First-principles data

A Cl_F center (site 3 of 3) in BaSn2F5I in Pmma (1 of 20 replaced) was studied in GAM (remark: doubtful: it includes the strain energy of another functional's geometry), where its ΔE_sub equals 2.5 eV. As substituting for Sb in Sc2SbSe in P-6m2 (1 in 12) was studied in DFT-HSE06, where its ΔE_sub equals -0.9 eV. Within DFT-r2SCAN, Se substituting for In in chalcopyrite CuInS2 in I-42d (1 in 8) is found to have a ΔE_sub of 3.5 eV. Within MACE-MPA-0 (machine-learned potential), a Fe_Cu center (site 2 of 2) in enargite-type copper selenophosphate (1 of 12 replaced) is found to have a ΔE_sub of 0.5 eV. A Lu_Ba center in frankdicksonite (barium fluoride) (1 of 8 replaced) was studied in r2SCAN+D3(BJ), where its ΔE_sub equals 1.8 eV. An In_Zn center in CuZnGaSe3 in Cm (1 of 6 replaced) was studied in DFT-r2SCAN, where its ΔE_sub equals 1.4 eV. Within vdW-DF-cx, an Y_Ba center in BaC2 (barium acetylide) in C2/c (1 of 8 replaced) (remark: doubtful: it includes the strain energy of another functional's geometry) is found to have a ΔE_sub of -0.5 eV. A Nb_Mo center in Zr2MoRh in P4/mmm (1 of 8 replaced) was studied in MACE-MPA-0 (machine-learned potential), where its ΔE_sub equals 0.2 eV. Within DFT-r2SCAN, a Co_Ir center in Hf2MnIr in Fm-3m (1 of 8 replaced) (remark: doubtful: it includes the strain energy of another functional's geometry) is found to have a ΔE_sub of 1.7 eV. Within DFT-r2SCAN, a Pd_Zn center in chalcopyrite-type ZGP (1 of 8 replaced) (remark: doubtful) is found to have a ΔE_sub of 1.1 eV. Within DFT-HSE06, Pd substituting for Rh in RhIn2 in P4/mmm (1 in 8) (remark: doubtful: it includes the strain energy of another functional's geometry) is found to have a ΔE_sub of 0.2 eV. Within DFT-r2SCAN, Sn substituting for Sb (site 1 of 3) in GaAl5As3Sb3 in Pmm2 (1 in 6) (remark: doubtful) is found to have a ΔE_sub of 1.2 eV. Within DFT-HSE06, a W_Hf center (4-fold site) in Hf3NbCN2 in I4mm (1 of 15 replaced) (remark: doubtful: it includes the strain energy of another functional's geometry) is found to have a ΔE_sub of 1.7 eV. A Mn_Ta center (6-fold site) in Zr2Ta4C5Si in Pm (1 of 8 replaced) was studied in DFT-r2SCAN, where its ΔE_sub equals 2.5 eV. A Cd_Li center in LiSrBi in P4/nmm (1 of 8 replaced) was studied in SevenNet-0 (machine-learned potential), where its ΔE_sub equals 0.8 eV. Within MACE-MPA-0 (machine-learned potential), In substituting for Sn in Pd5Sn2 in C2/c (1 in 8) is found to have a ΔE_sub of 0.1 eV. Within DFT-PBEsol, a Zr_Gd center in GdH2O2Cl in P21/m (1 of 4 replaced) is found to have a ΔE_sub of 2.3 eV. Within HSE06+D3(BJ), a P_Se center (site 3 of 3) in Sb4Se3 in C2/m (1 of 18 replaced) (remark: doubtful: it includes the strain energy of another functional's geometry) is found to have a ΔE_sub of 0.6 eV. Within DFT-PBEsol, an Al_Ni center (12-fold site) in Ti5Ni7 in P-3m1 (1 of 21 replaced) is found to have a ΔE_sub of -0.3 eV. Vanadium substituting for Nb in LaNb2Al4 in I4/mmm (1 of 8 replaced) was studied in DFT-r2SCAN, where its ΔE_sub equals 0.5 eV. Cl substituting for F in Tl2GeF6 in Fm-3m (1 in 24) was studied in LAK (remark: doubtful: it includes the strain energy of another functional's geometry), where its ΔE_sub equals 2.2 eV. Within DFT-r2SCAN, a Ge_P center (site 1 of 2) in In3PAs2 in Pm (1 of 4 replaced) is found to have a ΔE_sub of 1.4 eV. A Se_N center (site 2 of 3) in α-triphosphorus pentanitride in C2/c (1 of 20 replaced) was studied in DFT-HSE06, where its ΔE_sub equals 5.2 eV. A Rh_Nb center in Nb3Ir in Pm-3n (1 of 24 replaced) was studied in r2SCAN+SOC, where its ΔE_sub equals 0.2 eV.